Calculated properties

Crystal; Case; Method; Remark; Common logarithm of the barrier-crossing frequency per free site, in s⁻¹, from the gas at 1 Torr and 100 °C; Common logarithm of the barrier-crossing frequency per free site, in s⁻¹, from the gas at 1 Torr and 200 °C; Common logarithm of the barrier-crossing frequency per free site, in s⁻¹, from the gas at 1 Torr and 300 °C; Common logarithm of the barrier-crossing frequency per free site, in s⁻¹, from the gas at 1 Torr and 400 °C
silanol-terminated SiO2(101) in the α-cristobalite structure, αOH = 4.9 OH/nm² (single silanols only); "reaction O-SnMe(NMe2)2* + O3 → O-Sn(NMe2)2(OOOMe)* (oxidant's insertion; following O-H* + SnMe(NMe2)3 → O-SnMe(NMe2)2* + HNMe2; the grafted Sn is bonded to one O of the surface), surface cell area 1.63 nm²"; transition-state theory on rev-vdW-DF2//r²SCAN+rVV10; "not checked against measurements; a spin crossing wasn't calculated; a structure isn't fully relaxed; its electronic state is in doubt; one determinant describes ozone poorly"; 0.2; 0.5; 0.7; 0.9